an isolated neutral Ta–Au atom pair (classical trajectories on the repulsive branch of the lowest potential curve found, at the stated c.m. energy) was studied in scalar-relativistic r²SCAN (remark: not checked against measurements), where its elastic momentum-transfer cross section Qm at 100 eV equals 5.41 Å², its elastic momentum-transfer cross section Qm at 300 eV equals 3.64 Å², its elastic momentum-transfer cross section Qm at 1000 eV equals 2.20 Å² and its elastic momentum-transfer cross section Qm at 3000 eV equals 1.30 Å².
an isolated neutral Mg–Ca atom pair (classical trajectories on the repulsive branch of the lowest potential curve found, at the stated c.m. energy) was studied in scalar-relativistic CCSD(T) (remark: not checked against measurements; less sure, as one determinant describes the pair poorly), where its elastic momentum-transfer cross section Qm at 100 eV equals 3.27 Å², its elastic momentum-transfer cross section Qm at 300 eV equals 1.63 Å², its elastic momentum-transfer cross section Qm at 1000 eV equals 0.723 Å² and its elastic momentum-transfer cross section Qm at 3000 eV equals 0.305 Å².
Within scalar-relativistic r²SCAN, an isolated neutral Se–La atom pair (classical trajectories on the repulsive branch of the lowest potential curve found, at the stated c.m. energy) (remark: not checked against measurements) is found to have an elastic momentum-transfer cross section Qm at 100 eV of 5.35 Å², an elastic momentum-transfer cross section Qm at 300 eV of 3.30 Å², an elastic momentum-transfer cross section Qm at 1000 eV of 1.79 Å² and an elastic momentum-transfer cross section Qm at 3000 eV of 0.942 Å².
an isolated neutral K–K atom pair (classical trajectories on the repulsive branch of the lowest potential curve found, at the stated c.m. energy) was studied in scalar-relativistic Hartree-Fock (remark: not checked against measurements), where its elastic momentum-transfer cross section Qm at 100 eV equals 4.02 Å², its elastic momentum-transfer cross section Qm at 300 eV equals 2.12 Å², its elastic momentum-transfer cross section Qm at 1000 eV equals 0.946 Å² and its elastic momentum-transfer cross section Qm at 3000 eV equals 0.408 Å².
Within scalar-relativistic LDA, an isolated neutral Zr–Te atom pair (classical trajectories on the repulsive branch of the lowest potential curve found, at the stated c.m. energy) (remark: not checked against measurements) is found to have an elastic momentum-transfer cross section Qm at 100 eV of 5.53 Å², an elastic momentum-transfer cross section Qm at 300 eV of 3.44 Å², an elastic momentum-transfer cross section Qm at 1000 eV of 1.88 Å² and an elastic momentum-transfer cross section Qm at 3000 eV of 1.01 Å².
an isolated neutral Cr–Hf atom pair (classical trajectories on the repulsive branch of the lowest potential curve found, at the stated c.m. energy) was studied in scalar-relativistic CCSD(T) (remark: not checked against measurements; less sure, as one determinant describes the pair poorly), where its elastic momentum-transfer cross section Qm at 100 eV equals 3.81 Å², its elastic momentum-transfer cross section Qm at 300 eV equals 2.52 Å², its elastic momentum-transfer cross section Qm at 1000 eV equals 1.47 Å² and its elastic momentum-transfer cross section Qm at 3000 eV equals 0.806 Å².
an isolated neutral Cd–Re atom pair (classical trajectories on the repulsive branch of the lowest potential curve found, at the stated c.m. energy) was studied in scalar-relativistic ωB97M-V (remark: not checked against measurements), where its elastic momentum-transfer cross section Qm at 100 eV equals 5.43 Å², its elastic momentum-transfer cross section Qm at 300 eV equals 3.48 Å², its elastic momentum-transfer cross section Qm at 1000 eV equals 2.04 Å² and its elastic momentum-transfer cross section Qm at 3000 eV equals 1.15 Å².
Within scalar-relativistic CCSD(T), an isolated neutral He–Ru atom pair (classical trajectories on the repulsive branch of the lowest potential curve found, at the stated c.m. energy) (remark: not checked against measurements) is found to have an elastic momentum-transfer cross section Qm at 100 eV of 1.52 Å², an elastic momentum-transfer cross section Qm at 300 eV of 0.794 Å² and an elastic momentum-transfer cross section Qm at 1000 eV of 0.331 Å².
Within scalar-relativistic r²SCAN, an isolated neutral Kr–Rh atom pair (classical trajectories on the repulsive branch of the lowest potential curve found, at the stated c.m. energy) (remark: not checked against measurements) is found to have an elastic momentum-transfer cross section Qm at 100 eV of 4.63 Å², an elastic momentum-transfer cross section Qm at 300 eV of 2.99 Å², an elastic momentum-transfer cross section Qm at 1000 eV of 1.67 Å² and an elastic momentum-transfer cross section Qm at 3000 eV of 0.868 Å².
Within scalar-relativistic LDA, an isolated neutral Zn–Ru atom pair (classical trajectories on the repulsive branch of the lowest potential curve found, at the stated c.m. energy) (remark: not checked against measurements) is found to have an elastic momentum-transfer cross section Qm at 100 eV of 4.04 Å², an elastic momentum-transfer cross section Qm at 300 eV of 2.56 Å², an elastic momentum-transfer cross section Qm at 1000 eV of 1.42 Å² and an elastic momentum-transfer cross section Qm at 3000 eV of 0.776 Å².
an isolated pair of neutral Ti and Lu atoms (lowest electronic state found, classical scattering by the repulsive part of the potential, by centre-of-mass energy) was studied in scalar-relativistic LDA (remark: not checked against measurements), where its elastic momentum-transfer cross section Qm at 100 eV equals 3.94 Å², its elastic momentum-transfer cross section Qm at 300 eV equals 2.53 Å², its elastic momentum-transfer cross section Qm at 1000 eV equals 1.43 Å² and its elastic momentum-transfer cross section Qm at 3000 eV equals 0.767 Å².
Within scalar-relativistic ωB97M-V, an isolated neutral Ne–Nb atom pair (classical trajectories on the repulsive branch of the lowest potential curve found, at the stated c.m. energy) (remark: not checked against measurements) is found to have an elastic momentum-transfer cross section Qm at 100 eV of 3.09 Å², an elastic momentum-transfer cross section Qm at 300 eV of 1.77 Å², an elastic momentum-transfer cross section Qm at 1000 eV of 0.900 Å² and an elastic momentum-transfer cross section Qm at 3000 eV of 0.413 Å².
Within scalar-relativistic PBE0, an isolated neutral P–Y atom pair (classical trajectories on the repulsive branch of the lowest potential curve found, at the stated c.m. energy) (remark: not checked against measurements) is found to have an elastic momentum-transfer cross section Qm at 100 eV of 3.96 Å², an elastic momentum-transfer cross section Qm at 300 eV of 2.34 Å², an elastic momentum-transfer cross section Qm at 1000 eV of 1.11 Å² and an elastic momentum-transfer cross section Qm at 3000 eV of 0.528 Å².
Within scalar-relativistic PBE0, an isolated neutral O–I atom pair (classical trajectories on the repulsive branch of the lowest potential curve found, at the stated c.m. energy) (remark: not checked against measurements) is found to have an elastic momentum-transfer cross section Qm at 100 eV of 3.17 Å², an elastic momentum-transfer cross section Qm at 300 eV of 1.90 Å², an elastic momentum-transfer cross section Qm at 1000 eV of 0.920 Å² and an elastic momentum-transfer cross section Qm at 3000 eV of 0.420 Å².
an isolated neutral H–V atom pair (classical trajectories on the repulsive branch of the lowest potential curve found, at the stated c.m. energy) was studied in scalar-relativistic MP2 (remark: not checked against measurements), where its elastic momentum-transfer cross section Qm at 100 eV equals 0.784 Å², its elastic momentum-transfer cross section Qm at 300 eV equals 0.354 Å², its elastic momentum-transfer cross section Qm at 1000 eV equals 0.113 Å² and its elastic momentum-transfer cross section Qm at 3000 eV equals 0.0309 Å².
Within scalar-relativistic MP2, an isolated neutral S–Ta atom pair (classical trajectories on the repulsive branch of the lowest potential curve found, at the stated c.m. energy) (remark: not checked against measurements; less sure, as one determinant describes the pair poorly) is found to have an elastic momentum-transfer cross section Qm at 100 eV of 4.01 Å², an elastic momentum-transfer cross section Qm at 300 eV of 2.49 Å² and an elastic momentum-transfer cross section Qm at 1000 eV of 1.31 Å².